Computed values

Calculations on an N atom (in C8H24N4Ta; bonded to 2 C and Ta, and to Ru of the surface; one of 3 alike) of the adsorbed product of the step Ta(NMe2)5 → Ta(NMe2)4* + NMe2* on pristine ruthenium (0001) substrate (coverage = 0.99/nm2) with PBEsol ΔSCF on r2SCAN+rVV10 geometries (remark: not checked against measurements; the product may have lower forms) yield a core-level N 1s binding-energy shift (relative to N bonded to 2 C and Ta in gaseous Ta(NMe2)5, a mean over 5 such atoms, after adding the adsorbate-free surface's work function) of 1.31 eV.

Calculations on an Al_La-N_O pair in hexagonal La2O3 (charge -1, on the O site with 4 La at 2.37 to 2.45 Å, atom: N with 1 Al at 1.86 Å and 3 La at 2.42 to 2.51 Å, part of the defect) with PBEsol ΔSCF on r2SCAN geometries (remark: such values missed their lab check) yield a N 1s BE shift referenced to the nitrogen-on-oxygen defect with charge -1 of 0.17 eV.

Calculations on an N atom (in C8H24N4Ta; bonded to 2 C and Ta; one of 3 alike) of reacted Ta(NMe2)5 (split into C6H18N3Ta (on Si) and 2 × C2H6N (on Si)) on bare Si(100) slab with p(2×2) dimer buckling (coverage = 0.85/nm2) with HSE06 ΔSCF on r2SCAN+rVV10 geometries (remark: not checked against measurements; other products may be lower) yield a N 1s core-level shift vs. N bonded to 2 C and Ta in gas-phase Ta(NMe2)5, averaged over 5 such atoms of 1.44 eV.

Calculations on an N atom (bonded to 2 C and Sn; one of 2 alike) of intact adsorbed Sn(NMe2)4 on bare monoclinic-phase HfO2 (-111) substrate (coverage = 0.76/nm2) with r2SCAN ΔSCF on r2SCAN+rVV10 geometries (remark: not checked against measurements) yield a N 1s binding energy shift with respect to N bound to 2 C and one Sn in gas-phase TDMASn of -0.94 eV, an initial-state contribution to ΔEB(N 1s), referenced to the N site with one Sn and 2 C neighbors in Sn[N(CH3)2]4(g) of -0.08 eV and a screening contribution to the N 1s binding-energy shift relative to N bonded to 2 C and Sn in tetrakis(dimethylamido)tin vapour of -0.86 eV.

With HSE06 ΔSCF on r2SCAN+rVV10 geometries, we obtain for an N atom (bonded to 2 C and Si, and to Al of the surface) of intact adsorbed SiMe3(NMe2) on AlN(0001) with 0.75 F per top-layer Al atom (coverage = 1.00/nm2) (remark: not checked against measurements; the slab has an unscreened polarization field; a bond of the surface opens) a XPS chemical shift of N 1s with respect to N bonded to 2 C and one Si in gaseous (dimethylamino)trimethylsilane of 1.90 eV.

With PBEsol ΔSCF on HSE06 geometries, we obtain for an N atom (bonded to 1 H at 1.00 Å and 3 Ga at 1.95 Å; bonded to the added H; 1.2 Å into the Al0.25Ga0.75N from the interface at the Ga face (0001) of GaN) at interstitial H (charge +1; 0.2 Å into the Al0.25Ga0.75N from the interface at the Ga face (0001) of GaN) in a stack of pseudomorphic Al0.25Ga0.75N/GaN(0001) (remark: atoms' shifts narrowly missed their lab check; one small model of the interface; the alloy is an ordered stand-in; includes this model's interface dipole) a N 1s CLS vs. the mean BE in the defect-free GaN interior of 1.11 eV, a N 1s binding energy shift due to initial-state effects, relative to the line averaged over the GaN interior before the defect is introduced of 0.72 eV and a final-state shift ΔE_fin(N 1s) relative to the defect-free GaN interior mean of 0.39 eV.

Calculations on an N atom (in a molecule with no bond to the surface; bonded to 2 C and Si; accepting an H bond from O) of intact adsorbed SiMe3(NEt2) on hydroxylated α-Al2O3(0001), with 15.3 bridging OH per nm² (coverage 0.73 per nm²) with PBEsol ΔSCF on r2SCAN+rVV10 geometries (remark: not checked against measurements) yield a core-level N 1s binding-energy shift (relative to N bonded to 2 C and Si in gaseous SiMe3(NEt2)) of -0.58 eV.

With PBEsol ΔSCF on r2SCAN geometries, we obtain for a N_B-Si_B pair in h-BN (P63/mmc) (at the measured lattice, charge +1, atom: N with 3 N at 1.46 to 1.49 Å, part of the defect) (remark: such values missed their lab check) a N 1s BE shift vs. pristine crystal of 4.51 eV.

Calculations on an N atom (in C2H6N; bonded to 2 C, and to In of the surface) of the adsorbed product of the step Ti(NMe2)4 → Ti(NMe2)3* + NMe2* on bare InP(110) surface (coverage = 0.68/nm2) with r2SCAN ΔSCF on r2SCAN+rVV10 geometries (remark: not checked against measurements; the product may have lower forms) yield a N 1s binding energy minus that of N bonded to 2 C and Ti in gas-phase Ti(NMe2)4 of -1.00 eV, an initial-state part of the N 1s shift (relative to N bonded to 2 C and Ti in gaseous Ti(NMe2)4) of 0.46 eV and a final-state (screening) part of the N 1s shift (relative to N bonded to 2 C and Ti in gaseous Ti(NMe2)4) of -1.46 eV.

With HSE06 ΔSCF on r2SCAN+rVV10 geometries, we obtain for an N atom (in H3N2; bonded to H and N, and to Ti of the surface; accepting an H bond from O) of the adsorbed product of the step OH* + N2H4 → NHNH2* + H2O on hydroxylated (001) face of anatase-phase TiO2 bearing 4.7 terminal OH groups per square nanometer (coverage = 0.78/nm2) (remark: not checked against measurements; the real surface's full reconstruction is left out; the product may have lower forms) a ΔEB(N 1s) relative to N coordinated by 2 H and one N in N2H4 gas of -1.13 eV.

Calculations on an N atom (in C6H18N3Ti; bonded to 2 C and Ti; one of 2 alike) of the adsorbed product of the step Ti(NMe2)4 → Ti(NMe2)3* + NMe2* on O-covered W(110) (0.50 ML, threefold sites, 2×1) (coverage = 0.88/nm2) with RPBE ΔSCF on r2SCAN+rVV10 geometries (remark: not checked against measurements; the product may have lower forms) yield a N 1s BE shift vs. N bonded to 2 C and Ti in Ti(NMe2)4(g) (adsorbate-free surface WF added) of -0.01 eV.

Calculations on an N atom (in C10H26HfN3; bonded to H, C and Hf; accepting an H bond from O) of the adsorbed product of the step O-Hf(NEt2)3* → O-Hf(NHEt)(NEt2)2* + CH2=CH2 (earlier: Hf(NEt2)4 binds at O-H and loses NEt2 as HNEt2) on α-cristobalite SiO2(101) surface with 4.9 single silanol groups per nm² (coverage = 0.61/nm2) with HSE06 ΔSCF on r2SCAN+rVV10 geometries (remark: not checked against measurements; the product may have lower forms) yield a ΔBE N 1s vs. TDEAH(g), N bonded to 2 C and Hf of 0.52 eV.

With PBEsol ΔSCF on r2SCAN+rVV10 geometries, we obtain for an N atom (in C6H18N3Si; bonded to 2 C and Si, and to Si of the surface; N-C 1.49 Å, N-Si 2.09 Å, N-surface Si 1.80 Å) of reacted SiH(NMe2)3 (split into C6H18N3Si (on N and Si) and H (on N)) on bare β-Si3N4(0001) (coverage 0.67 per nm²) (remark: not checked against measurements; the surface is metastable, as it has a lower form; other products may be lower) a N 1s core-electron binding energy shift (ΔCEBE) from N attached to 2 C and one Si in gaseous (Me2N)3SiH of 1.18 eV.

Calculations on an N atom (bonded to O and Co) of intact adsorbed Co(CO)3(NO) on pristine rhodium (111) substrate (coverage = 1.01/nm2) with RPBE ΔSCF on r2SCAN+rVV10 geometries (remark: not checked against measurements; at best metastable, as a reacted form is lower) yield a N 1s CLS with the bare substrate's work function added, vs. gaseous Co(CO)3(NO) (N site bonded to O and Co) of -3.01 eV.

With PBEsol ΔSCF on HSE06 geometries, we obtain for an N atom (bonded to 2 Si at 1.66 to 1.71 Å with an angle of 151°; 2.8 Å from the defect's centre; 1.4 Å into the amorphous Si3N4 from the interface at the N face (000-1) of Al0.25Ga0.75N) at an N dangling bond (backed by two Ga and one Al) (charge -1; 0.7 Å into the Al0.25Ga0.75N from the interface at the N face (000-1) of Al0.25Ga0.75N) in a stack of slab of Al0.25Ga0.75N with Si3N4-covered polar faces (remark: atoms' shifts narrowly missed their lab check; one small model of the interface; the defect has rebonded away from its first site) a defect-induced shift in the N 1s binding energy of the same atom of -0.66 eV, a contribution of initial-state effects to the nitrogen 1s XPS shift compared with the same atom without the defect of -0.63 eV and a contribution of final-state screening to the nitrogen 1s XPS shift compared with the same atom without the defect of -0.03 eV.

Calculations on an N atom (bonded to 3 Si at 1.69 to 1.78 Å; 4.3 Å from the defect's centre; 1.7 Å into the amorphous Si2N2O from the interface) at an N vacancy (charge +1; 0.7 Å into the amorphous Si2N2O from the interface) in a stack of Si2N2O on (001) silicon with HSE06 ΔSCF (remark: atoms' shifts narrowly missed their lab check; one small model of the interface; atoms move off their sites; not converged with the cell's size) yield a defect-induced shift in the N 1s binding energy of the same atom of 0.01 eV.

With r2SCAN ΔSCF on HSE06 geometries, we obtain for an N atom (bonded to 3 N at 1.52 to 1.54 Å; 0.2 Å from the defect's centre; 6.0 Å into the GaN from the interface at the Ga face (0001) of GaN) at a Ga vacancy (charge +3; 6.1 Å into the GaN from the interface at the Ga face (0001) of GaN) in a stack of (0001) GaN capped with Al2O3 (remark: atoms' shifts narrowly missed their lab check; one small model of the interface; the glass has partly ordered; atoms move off their sites) a defect-induced shift in the N 1s binding energy of the same atom of 4.95 eV.

With PBEsol ΔSCF on r2SCAN+rVV10 geometries, we obtain for an N atom (in C2H6N; bonded to 2 C, and to Ti of the surface) of reacted Ta(NMe2)5 (split into C8H24N4Ta (on Si and Ti) and C2H6N (on Ti)) on clean C54-TiSi2(001) slab (coverage = 0.64/nm2) (remark: not checked against measurements; the thin slab distorts; the surface is metastable, as it has a lower form; other products may be lower) a core-level N 1s binding-energy shift (relative to N bonded to 2 C and Ta in gaseous Ta(NMe2)5, a mean over 5 such atoms, after adding the adsorbate-free surface's work function) of -1.37 eV.

Calculations on an N atom (bonded to 1 H at 1.02 Å and 3 Ga at 1.93 to 1.95 Å; bonded to the added H; 0.9 Å into the GaN from the interface at the N face (000-1) of GaN) at interstitial H (charge +1; 0.2 Å into the amorphous Si3N4 from the interface at the N face (000-1) of GaN) in a stack of Si3N4 on the polar faces of GaN with HSE06 ΔSCF (remark: atoms' shifts narrowly missed their lab check; one small model of the interface) yield a defect-induced shift in the N 1s binding energy of the same atom of 2.65 eV.

With HSE06 ΔSCF on r2SCAN+rVV10 geometries, we obtain for an N atom (in C2H6N; bonded to 2 C, and to Ga of the surface) of reacted ZrCp(NMe2)3 (split into C9H17N2Zr (on O and Zn) and C2H6N (on Ga)) on bare amorphous InGaZnO4 (coverage 0.86 per nm²) (remark: not checked against measurements; one small patch, and a learned potential made the glass; other products may be lower) a N 1s chemical shift relative to N bonded to 2 C and Zr in gaseous cyclopentadienyltris(dimethylamido)zirconium, averaged over 3 such atoms of 1.08 eV.

With RPBE ΔSCF on r2SCAN+rVV10 geometries, we obtain for an N atom (bonded to 2 C and Hf; one of 2 alike) of intact adsorbed Hf(NEtMe)4 on pristine aluminum (111) substrate (coverage = 0.69/nm2) (remark: not checked against measurements; the hole is probably overscreened in this small cell) a core-level N 1s binding-energy shift (relative to N bonded to 2 C and Hf in gaseous Hf(NEtMe)4, after adding the adsorbate-free surface's work function) of -0.14 eV.

Calculations on an N atom (in C8H24N4Ta; bonded to 2 C and Ta; N-C 1.45 Å, N-Ta 1.95 Å) of the adsorbed product of the step Ge-H* + Ta(NMe2)5 → Ge-Ta(NMe2)4* + HNMe2 on Ge(100)-(2×1):H with H–Ge–Ge–H dimers (coverage = 0.78/nm2) with PBEsol ΔSCF on r2SCAN+rVV10 geometries (remark: not checked against measurements; the product may have lower forms; less sure, as electrons probably drifted into a level that the hole pulls down) yield a N 1s core-level shift vs. N bonded to 2 C and Ta in gas-phase Ta(NMe2)5, averaged over 5 such atoms of 0.72 eV.

With HSE06 ΔSCF, we obtain for an N atom (bonded to 3 Si at 1.74 to 1.79 Å; 2.7 Å from the defect's centre; 0.4 Å into the Si from the interface) at an N vacancy with added 2 F (charge 0; spin moment 1 μB; at the interface) in a stack of Si3N4 on (001) silicon (remark: atoms' shifts narrowly missed their lab check; one small model of the interface; the mean of any spin-split line; includes this model's interface dipole) a N 1s core-electron binding energy shift (ΔCEBE), zeroed at the interior average of the amorphous Si3N4 film without the defect of -0.29 eV.

Calculations on an N atom (in C5H16NSi, which has no bond to the surface; bonded to H, 2 C and Si) of reacted SiMe3(NMe2) (turned into C5H16NSi (with H from the slab, with no bond to the surface)) on GaAs(100)-(2×2), ending in As dimers with one H each (coverage = 0.78/nm2) with PBEsol ΔSCF on r2SCAN+rVV10 geometries (remark: not checked against measurements; other products may be lower) yield a XPS chemical shift of N 1s with respect to N bonded to 2 C and one Si in gaseous (dimethylamino)trimethylsilane of 2.21 eV.